Calculated properties

1. Sn2NiPd(10-10) in P-3m1, No. 164, 6.9 Å thin film: DFT-PBEsol (remark: doubtful) density of states within about 0.2 eV of the Fermi level 0.533 states/eV per atom
2. PtIr(100) in P4/nmm, No. 129, 5.5 Å thin film: DFT-HSE06 density of states within about 0.2 eV of the Fermi level 0.725 states/eV per atom
3. Co2Sc5(001) in C2/c, No. 15, 9.5 Å thin film: DFT-PBEsol density of states within about 0.2 eV of the Fermi level 1.078 states/eV per atom
4. 9R Cu(10-11), 10.8 Å thin film: WC density of states within about 0.2 eV of the Fermi level 0.302 states/eV per atom
5. Fe3Ge(311) in Pm-3m, No. 221, 6.5 Å thin film: EV93 density of states within about 0.2 eV of the Fermi level 0.601 states/eV per atom, spin polarisation near the Fermi level -39.38 %, largest spin moment on one atom 2.640 μB
6. NiAu4Zn3 in P4/mmm, (110) surface, 6.6 Å film: DFT-HSE06 (remark: doubtful) density of states within about 0.2 eV of the Fermi level 0.345 states/eV per atom
7. Sc5BiTe4 in Immm: DFT-HSE06 density of states within about 0.2 eV of the Fermi level 0.539 states/eV per atom
8. ZrTe2 in C2/m, (010) surface, 5.8 Å film: DFT-PBEsol density of states within about 0.2 eV of the Fermi level 0.642 states/eV per atom